Calculated properties

clean (0001) surface of ruthenium, surface Ru atom (bonded to 9 Ru, and to Zn of the adsorbate; level with the adsorbate-free surface's top heavy atom; one of 3 alike) beside reacted ZnMe2 (split into CH3Zn (on Ru) and CH3 (on Ru)), adsorption density 0.99 nm⁻²
functional: r²SCAN on r²SCAN+rVV10 geometries
remark: other products may be lower
Ru Bader charge (ground state): -0.11 e
final-state Bader charge of Ru, including the core-hole charge: -0.38 e

bare (001)-oriented monoclinic WO₃ surface, ordered monolayer of the amine C4H11N (R-NH2 → RNH2*, R = butyl), coverage 3.69 molecules nm⁻², 2 per surface cell
functional: BEEF-vdW on rev-vdW-DF2 geometries
remark: this kind of calculation missed its lab check; such changes were mostly too negative
WF shift vs. uncoated substrate (flat-band vacuum-level step): -2.10 eV

second transition state for Si–N bond cleavage in Si(CH₃)₂(NH₂)-NHSiH₃ (SiCN cluster model) by H₃PO₄ in aqueous solution, 3 further explicit waters, etchant at 1 mol/L, associative path; at this point: H transfer
functional: B3LYP-D4/C-PCM
r(Si–N_leaving): 1.823 Å
imag. freq. (abs. value): 792 1/cm

bilayer of WSSe (S-W-Se from the bottom) on MoSSe (S-Mo-Se from the bottom) in AbA BcB stacking, bottom-up stacking notation, uppercase anions, strained into a commensurate 1×1 cell
functional: rev-vdW-DF2
remark: not checked against measurements
VBM relative to the vacuum level above: -4.714 eV
E_CBM w.r.t. the vacuum above the top surface: -3.574 eV

amorphous Si3N4 with 4.3 NH2 and 4.3 NH per nm², reaction N-H* + SiH3Cl → N-SiH2Cl* + H2, 1.16 nm² cell
functional: r²SCAN+rVV10
remark: its edge-sharing tetrahedra may be unusually reactive; one patch of a glass that a learned potential made; other bonds change too; the slab has a lower form
length of the new Si-N bond in the product: 1.67 Å

bare molybdenum(110), reaction MoCl5 → MoCl4* + Cl* at a full inhibitor layer of isopropanol (bound by iPrOH → C3H7O* + ½ H2; 3.9 per nm²), less one molecule per cell,, in-plane cell area 1.54 nm²
functional: r²SCAN+rVV10
remark: not checked against measurements; other bonds change too; the inhibitors move aside, over an unknown barrier
ΔEr for forming the adsorbed products from the non-interacting reactants: -6.75 eV

diamond cubic Si in Fd-3m, #227, defect pair of a substitutional B dopant and interstitial H, energetically preferred configuration in each charge state
functional: r2SCAN meta-GGA
algebraically smallest eigenvalue of Pij, the elastic dipole tensor, in the 0 charge state (positive if the crystal expands): -6.2 eV
second-largest principal component of the elastic dipole tensor for charge state 0 (positive if the defect expands the lattice): -6.2 eV
largest principal value of the elastic dipole tensor in charge state 0 (positive for lattice expansion): -0.2 eV

single cobalt adatom on suspended monolayer TiS₂ (1T polytype) without defects
functional: r²SCAN+rVV10
remark: this method missed its lab check
binding energy at the most stable site, relative to the free atom (positive = bound): 4.22 eV
penetration transition-state energy vs. free atom: -2.19 eV
energy change on moving one Co atom from the bulk to its most stable site: 0.67 eV
relative energy of the pass-through transition state (zero: Co atom in its bulk): 2.71 eV

amorphous InGaZnO₄ with a low mass density of 5.24 g cm⁻³, O atom (bonded to 2 Ga and 1 Zn; 3.75 Å from the defect) at interstitial H (charge -1; as H on metal; nearest metals In at 1.7 Å, Ga at 3.1 Å, Ga at 3.5 Å, Zn at 3.7 Å and Ga at 3.7 Å)
functional: r2SCAN meta-GGA
remark: not checked against measurements; a learned potential made the glass; usually not the lowest form at this charge; without the cell's charged background, about 0.2 eV higher per unit of positive charge; with the core hole its sign may differ
initial-state O 1s core-level binding energy shift relative to the O average in the defect-free film: -0.34 eV
initial-state O 1s core-level binding energy shift relative to the same atom in the defect-free structure: 0.03 eV

low-cristobalite SiO₂ (101) facet terminated by single silanols at 4.9/nm², Mo atom (in C8H18MoN2; bonded to 2 N, and to O of the surface) of the adsorbed product of the step O-Mo(NtBu)2(NMe2)* + H → O-Mo(NtBu)2* + HNMe2 (earlier: Mo(NtBu)2(NMe2)2 binds at O-H and loses NMe2 as HNMe2), adsorption density 0.61 nm⁻²
functional: HSE06 ΔSCF on r²SCAN+rVV10 geometries
remark: its lab check passed, but had no case like this; its calibration, in a metal, may not carry over; the product may have lower forms; about the mean of a spin-split line; less sure for a transition metal in a compound
EB(Mo 3d5/2) (adsorbate-free surface E_vac = 0, calibrated to one experimental line): 236.18 eV

SiHN(C(CH₃)(NCH₃))(CH₃) adsorbed at the (111) facet of Rh
functional: rev-vdW-DF2
remark: some starts fell apart, so it may be short-lived
sum of net atomic Bader charges over the adsorbate: 0.69 e
work function change upon adsorption at one adsorbate per 1.01 nm²: -1.64 eV
highest adsorbate normal-mode frequency (harmonic approximation): 3086 1/cm

V_O defect in the interface region of a-HfO₂ on a-Al₂O₃, 0.1 Å into the amorphous Al2O3 from interface 1, total charge 0, reaction: the O vacancy + H2 → 2 H on its cations
functional: RPBE
remark: one path at one site in one model; not checked against measurements
energy of the initial state with respect to the neutral site plus free H₂: 0.20 eV
formation energy of the final state from the neutral site and gas-phase H₂: -0.67 eV